Computed values

At the r2SCAN with independent particles and G0W0's gap, at 589 nm level, AlSbO₄ (P4̄2₁m, No. 113) shows a Δn at 589 nm (for hν < direct E_g) of 0.074 and a refractive index n at 589 nm (below the direct band gap) of 1.85.

At the r2SCAN with independent particles and HSE06's gap, at 589 nm level, Y4Si3H4Br4F10 (C2/m) shows a Δn at 589 nm (for hν < direct E_g) of 0.375 and a refractive index n at 589 nm (below the direct band gap) of 1.88.

At the r2SCAN with independent particles and HSE06's gap, at 589 nm level, MoO₂Cl₂ (R32, No. 155) shows a Δn at 589 nm (for hν < direct E_g) of 0.314 and a refractive index n at 589 nm (below the direct band gap) of 2.13.

At the r2SCAN with independent particles and HSE06's gap, at 589 nm level, Bi₂MoO₆ (Pca2₁, No. 29) shows a Δn at 589 nm (for hν < direct E_g) of 0.115 and a refractive index n at 589 nm (below the direct band gap) of 2.49.

At the r2SCAN with independent particles and HSE06's gap, at 589 nm level, Sr2AuO3 (C2/m) shows a Δn at 589 nm (for hν < direct E_g) of 1.720 and a refractive index n at 589 nm (below the direct band gap) of 2.95.

According to r2SCAN with independent particles and G0W0's gap, at 589 nm, DyTaN₂S (P3m1, No. 156) (remark: 4f levels left out) has a Δn at 589 nm (for hν < direct E_g) of 0.037 and a refractive index n at 589 nm (below the direct band gap) of 3.06.

At the r2SCAN with independent particles and G0W0's gap, at 589 nm level, Sn₂₃O₄₄ (C2/m, No. 12) shows a Δn at 589 nm (for hν < direct E_g) of 0.127 and a refractive index n at 589 nm (below the direct band gap) of 2.02.

According to r2SCAN with independent particles and HSE06's gap, at 589 nm, Bi₂HfTiO₇ (Imma, No. 74) has a Δn at 589 nm (for hν < direct E_g) of 0.032 and a refractive index n at 589 nm (below the direct band gap) of 2.55.